Within DFT-PBEsol, Al2Co2AuFeTi2 (P-4m2, tetragonal) (-1.5% equibiaxial strain in (001)) is found to have a mean density of states in a window of roughly ±0.4 eV centred on EF of 0.513 states/eV per atom, a largest atomic spin magnetic moment of 0.927 Bohr magnetons, a strain energy of 4.216 meV/atom and an average in-plane stress (σxx + σyy)/2 (tensile > 0) of -3.435 GPa.
Zr6GeSb2 (P-62m, hexagonal) (P-62m-ordered, unlike-pair fraction 50%) was studied in DFT-HSE06, where its mean density of states in a window of roughly ±0.4 eV centred on EF equals 0.378 states/eV per atom.
Within rev-vdW-DF2, Hf2S3Te (C2/m) is found to have a mean density of states in a window of roughly ±0.4 eV centred on EF of 0.165 states/eV per atom.
Ag3Pd3CaSr2Ba3 (C2, monoclinic) (+1% equibiaxial strain in (100)) was studied in TM, where its mean density of states in a window of roughly ±0.4 eV centred on EF equals 0.532 states/eV per atom.
Within WC, Co6ZrP4 (P-6m2, hexagonal) is found to have a mean density of states in a window of roughly ±0.4 eV centred on EF of 0.678 states/eV per atom.
Within DFT-PBEsol, Pd8Ga6SnGe (R3) (+0.5% biaxial strain in the (0001) plane) is found to have a mean density of states in a window of roughly ±0.4 eV centred on EF of 0.216 states/eV per atom, a strain energy of 0.461 meV/atom and an average in-plane stress (σxx + σyy)/2 (tensile > 0) of 1.076 GPa.
Within SOGGA11, Mn3GeN2 (P63/mmc) is found to have a mean density of states in a window of roughly ±0.4 eV centred on EF of 0.871 states/eV per atom, a spin polarization near the Fermi level of -10.75 % and a largest atomic spin magnetic moment of 2.526 Bohr magnetons.
CoRhScSi2 (C2, monoclinic) (+1% strain along [100], no Poisson relaxation) was studied in DFT-r2SCAN, where its mean density of states in a window of roughly ±0.4 eV centred on EF equals 0.475 states/eV per atom, its strain energy equals 1.408 meV/atom and its uniaxial stress σ (positive in tension) equals 3.136 GPa.
Within rMS-RPBEl, Pt5Ga3 (Pbam) (-1% uniaxial strain along [001]) is found to have a mean density of states in a window of roughly ±0.4 eV centred on EF of 0.289 states/eV per atom.
nickelphosphide (Ni3P) (-1.2% [001] uniaxial strain) was studied in MS2, where its mean density of states in a window of roughly ±0.4 eV centred on EF equals 0.636 states/eV per atom.
Ga4InHgSe8 (P-42m, tetragonal) (+0.5% equibiaxial strain in (001)) was studied in DFT-PBEsol, where its mean density of states in a window of roughly ±0.4 eV centred on EF equals 0.286 states/eV per atom.
Within DFT-PBEsol, Cu4Sn2SeSTe4 (Cm) (on the lattice of Cu4Ge2SeSTe4) is found to have a mean density of states in a window of roughly ±0.4 eV centred on EF of 0.214 states/eV per atom.
Cu4Zr6TiY (I4mm, tetragonal) was studied in DFT-r2SCAN, where its mean density of states in a window of roughly ±0.4 eV centred on EF equals 0.702 states/eV per atom.
GaAl2Zn3Co6 (Cmmm, orthorhombic) was studied in GAM, where its mean density of states in a window of roughly ±0.4 eV centred on EF equals 1.012 states/eV per atom.
Within DFT-r2SCAN, Co4HfGe6 (I-42m, tetragonal) (+1% [110] uniaxial strain) is found to have a mean density of states in a window of roughly ±0.4 eV centred on EF of 0.483 states/eV per atom, a strain energy of 0.370 meV/atom and a uniaxial stress σ (positive in tension) of 0.926 GPa.
BiIn2Au8 (P-1, triclinic) (-1.6% equibiaxial strain in (100)) was studied in DFT-r2SCAN, where its mean density of states in a window of roughly ±0.4 eV centred on EF equals 0.309 states/eV per atom.
Within DFT-PBEsol, OsV10 (C2/m, monoclinic) is found to have a mean density of states in a window of roughly ±0.4 eV centred on EF of 1.276 states/eV per atom, a Voigt–Reuss–Hill shear modulus of 56.71 GPa, a VRH Young's modulus of 156.7 GPa, an isotropic Poisson ratio (VRH) of 0.381, a longitudinal sound velocity vl (polycrystalline) of 6.021 km s⁻¹ and a transverse acoustic velocity vT in polycrystalline form of 2.638 km s⁻¹.
Within rev-vdW-DF2, Ta2WVSe8 (P3m1) (on the lattice of Ta2WVS8) (remark: doubtful) is found to have a mean density of states in a window of roughly ±0.4 eV centred on EF of 0.531 states/eV per atom and a spin polarization near the Fermi level of -4.32 %.
Within DFT-r2SCAN, CoFeSi (Pnma, orthorhombic) is found to have a mean density of states in a window of roughly ±0.4 eV centred on EF of 0.712 states/eV per atom, a spin polarization near the Fermi level of -50.22 % and a largest atomic spin magnetic moment of 2.296 Bohr magnetons.
Sc8AsP5Se2 (Immm, orthorhombic) (keeping the Sc8AsP5S2 lattice) was studied in DFT-r2SCAN, where its mean density of states in a window of roughly ±0.4 eV centred on EF equals 0.240 states/eV per atom.
Within DFT-HSE06, W6Si3C2N (P2, monoclinic) (+1% biaxial (001) strain at constant perpendicular cell length) is found to have a mean density of states in a window of roughly ±0.4 eV centred on EF of 0.341 states/eV per atom, a strain energy of 5.063 meV/atom and an average in-plane stress (σxx + σyy)/2 (tensile > 0) of 6.121 GPa.
Y3Cd2Al7 (R-3m) was studied in DFT-HSE06, where its mean density of states in a window of roughly ±0.4 eV centred on EF equals 0.278 states/eV per atom.
Within BEEF-vdW, SrCuTeO6 (P-31m) is found to have a mean density of states in a window of roughly ±0.4 eV centred on EF of 0.396 states/eV per atom, a spin polarization near the Fermi level of 22.97 %, a largest atomic spin magnetic moment of 0.131 Bohr magnetons and an energy relative to the P312 ordering of 227.6 meV/atom.
Within TM, ReRbO3Cl (P21/m, monoclinic) is found to have a mean density of states in a window of roughly ±0.4 eV centred on EF of 0.245 states/eV per atom, a spin polarization near the Fermi level of -25.26 % and a largest atomic spin magnetic moment of 0.369 Bohr magnetons.
Within rev-vdW-DF2, Hf3TaSe8 (P-3m1) is found to have a mean density of states in a window of roughly ±0.4 eV centred on EF of 0.257 states/eV per atom.
Sn3Hf3C4Ge2 (Pmm2) was studied in DFT-r2SCAN, where its mean density of states in a window of roughly ±0.4 eV centred on EF equals 0.257 states/eV per atom.
Within DFT-r2SCAN, Cr3Ti4C2N5 (R3m, rhombohedral) (keeping the Hf4Cr3C2N5 lattice) is found to have a mean density of states in a window of roughly ±0.4 eV centred on EF of 0.421 states/eV per atom, a spin polarization near the Fermi level of 27.91 % and a largest atomic spin magnetic moment of 2.955 Bohr magnetons.
Within BEEF-vdW, BiNi9Sb2O3 (P-3m1, trigonal) ([0001], [1-100] shear strain component = +2.4%) is found to have a mean density of states in a window of roughly ±0.4 eV centred on EF of 0.731 states/eV per atom.
Within rev-vdW-DF2, V2P (Pnma) is found to have a mean density of states in a window of roughly ±0.4 eV centred on EF of 0.824 states/eV per atom.
V2PtSe6 (C2/m, monoclinic) (alternating spin-up and spin-down (010) planes) was studied in r2SCAN+D3(BJ), where its mean density of states in a window of roughly ±0.4 eV centred on EF equals 0.549 states/eV per atom, its largest atomic spin magnetic moment equals 1.337 Bohr magnetons and its total energy referenced to the ferromagnetically initialised calculation equals 123.0 meV per V atom.
Within DFT-PBEsol, PbBiIn2Zr12 (Fm-3, cubic) (remark: doubtful: the average over energy may be far from the value at the Fermi level itself, and can even change the other way) is found to have a mean density of states in a window of roughly ±0.4 eV centred on EF of 1.202 states/eV per atom.
V2CrBaO8 (P-3m1, trigonal) was studied in AM05, where its mean density of states in a window of roughly ±0.4 eV centred on EF equals 0.273 states/eV per atom, its spin polarization near the Fermi level equals 99.88 % and its largest atomic spin magnetic moment equals 1.780 Bohr magnetons.